| formula | symmetry | system | functional | remark | result |
|---|---|---|---|---|---|
| molybdenum mononitride | Pnma | indium diffusion via vacancies, on Mo's site, paired with a vacancy of Mo, axes b < c < a, rich limits set by the pure elements or spontaneous vacancies, ignoring other compounds | PBEsol on r2SCAN geometries | the same calculation in r2SCAN missed its lab check; the perfect host can distort, which makes this less sure; a structure wasn't relaxed in its final electronic state; diffusion in real samples may be far faster | activation energy for diffusion including vacancy formation in the molybdenum-rich limit 3.75 eV; activation energy for diffusion including vacancy formation in the nitrogen-rich limit 2.68 eV |
| Ni$_2$Al$_3$ | P$\bar{3}$m1 | potassium diffusion via vacancies, on Ni's site, paired with a vacancy of Ni, rich limits set by the pure elements or spontaneous vacancies, ignoring other compounds | PBEsol on r2SCAN geometries | the same calculation in r2SCAN missed its lab check; an upper bound; diffusion in real samples may be far faster | activation energy for diffusion including vacancy formation in the nickel-rich limit 2.60 eV; activation energy for diffusion including vacancy formation in the aluminum-rich limit 1.05 eV |
| titanium(IV) carbide | Fm$\bar{3}$m | iridium diffusion via vacancies, on Ti's site, paired with a vacancy of Ti, rich limits set by the pure elements or spontaneous vacancies, ignoring other compounds | optB86b-vdW on r2SCAN geometries | the same calculation in r2SCAN missed its lab check; diffusion in real samples may be far faster | activation energy for diffusion including vacancy formation in the titanium-rich limit 10.90 eV; activation energy for diffusion including vacancy formation in the carbon-rich limit 10.04 eV |
| NbAl3 | I4/mmm | Fe migration by the vacancy mechanism, on Al's site, paired with a vacancy of Al, rich limits set by the pure elements or spontaneous vacancies, ignoring other compounds | RPBE on r2SCAN geometries | the same calculation in r2SCAN missed its lab check; diffusion in real samples may be far faster | activation energy for diffusion including vacancy formation in the niobium-rich limit 2.61 eV; activation energy for diffusion including vacancy formation in the aluminum-rich limit 3.17 eV |
| nickel monosilicide | Pnma | iridium diffusion via vacancies, on Ni's site, paired with a vacancy of Ni, axes b < a < c, rich limits set by the pure elements or spontaneous vacancies, ignoring other compounds | DFT-r2SCAN | this method missed its lab check; diffusion in real samples may be far faster | activation energy for diffusion including vacancy formation in the nickel-rich limit 4.99 eV; activation energy for diffusion including vacancy formation in the silicon-rich limit 4.04 eV |
| Ru2Al3 | I4/mmm | Mn migration by the vacancy mechanism, on Al's site, paired with a vacancy of Al, rich limits set by the pure elements or spontaneous vacancies, ignoring other compounds | optB86b-vdW on r2SCAN geometries | the same calculation in r2SCAN missed its lab check; an upper bound; diffusion in real samples may be far faster | activation energy for diffusion including vacancy formation in the ruthenium-rich limit 2.67 eV; activation energy for diffusion including vacancy formation in the aluminum-rich limit 3.79 eV |
| aluminium | Fm$\bar{3}$m | iron diffusion via vacancies, on Al's site, paired with a vacancy of Al | PBEsol on r2SCAN geometries | the same calculation in r2SCAN missed its lab check on differences between solutes | E$_a$ for diffusion, equilibrium c$_v$ 2.05 eV; diffusion activation energy at constant vacancy concentration 1.36 eV |
| NbN | P-6m2 | Be migration by the vacancy mechanism, on Nb's site, paired with a vacancy of Nb, rich limits set by the pure elements or spontaneous vacancies, ignoring other compounds | DFT-r2SCAN | this method missed its lab check; diffusion in real samples may be far faster | activation energy for diffusion including vacancy formation in the niobium-rich limit 5.07 eV; activation energy for diffusion including vacancy formation in the nitrogen-rich limit 2.41 eV |
| scandium trialuminide | Pm$\bar{3}$m | zirconium diffusion via vacancies, starting from Zr on Al's site and a vacancy of Al, whose lowest pair has Zr moved to Sc's site, rich limits set by the pure elements or spontaneous vacancies, ignoring other compounds | optB86b-vdW on r2SCAN geometries | the same calculation in r2SCAN missed its lab check; an upper bound; diffusion in real samples may be far faster | activation energy for diffusion including vacancy formation in the aluminum-rich limit 2.40 eV; activation energy for diffusion including vacancy formation in the scandium-rich limit 1.76 eV |
| tungsten silicide | I4/mmm | niobium diffusion via vacancies, on W's site, paired with a vacancy of W, rich limits set by the pure elements or spontaneous vacancies, ignoring other compounds | DFT-r2SCAN | this method missed its lab check; may not be converged with the cell's size; a structure wasn't relaxed in its final electronic state; an upper bound; diffusion in real samples may be far faster | activation energy for diffusion including vacancy formation in the tungsten-rich limit 10.32 eV; activation energy for diffusion including vacancy formation in the silicon-rich limit 9.39 eV |
| dinickel silicide | Pnma | niobium diffusion via vacancies, on Ni's site, paired with a vacancy of Ni, axes b < a < c, rich limits set by the pure elements or spontaneous vacancies, ignoring other compounds | PBEsol on r2SCAN geometries | the same calculation in r2SCAN missed its lab check; diffusion in real samples may be far faster | activation energy for diffusion including vacancy formation in the nickel-rich limit 2.80 eV; activation energy for diffusion including vacancy formation in the silicon-rich limit 1.86 eV |
| trimolybdenum silicide | Pm$\bar{3}$n | sodium diffusion via vacancies, on Mo's site, paired with a vacancy of Mo, rich limits set by the pure elements or spontaneous vacancies, ignoring other compounds | optB86b-vdW on r2SCAN geometries | the same calculation in r2SCAN missed its lab check; diffusion in real samples may be far faster | activation energy for diffusion including vacancy formation in the molybdenum-rich limit 4.53 eV; activation energy for diffusion including vacancy formation in the silicon-rich limit 4.13 eV |
| Zr | P63/mmc | Ca migration by the vacancy mechanism, on Zr's site, paired with a vacancy of Zr | optB86b-vdW on r2SCAN geometries | the same calculation in r2SCAN missed its lab check on differences between solutes | E$_a$ for diffusion, equilibrium c$_v$ 2.63 eV; diffusion activation energy at constant vacancy concentration 0.47 eV |
| gold | Fm$\bar{3}$m | yttrium diffusion via vacancies, on Au's site, paired with a vacancy of Au | DFT-r2SCAN | this method missed its lab check on differences between solutes | E$_a$ for diffusion, equilibrium c$_v$ 0.95 eV; diffusion activation energy at constant vacancy concentration 0.52 eV |
| columbium carbide | Fm$\bar{3}$m | antimony diffusion via vacancies, on C's site, paired with a vacancy of C, rich limits set by the pure elements or spontaneous vacancies, ignoring other compounds | DFT-r2SCAN | this method missed its lab check; diffusion in real samples may be far faster | activation energy for diffusion including vacancy formation in the niobium-rich limit 3.21 eV; activation energy for diffusion including vacancy formation in the carbon-rich limit 3.27 eV |
| RuTi | Pm$\bar{3}$m | osmium diffusion via vacancies, on Ru's site, paired with a vacancy of Ru, rich limits set by the pure elements or spontaneous vacancies, ignoring other compounds | RPBE on r2SCAN geometries | the same calculation in r2SCAN missed its lab check; diffusion in real samples may be far faster | activation energy for diffusion including vacancy formation in the ruthenium-rich limit 7.25 eV; activation energy for diffusion including vacancy formation in the titanium-rich limit 5.77 eV |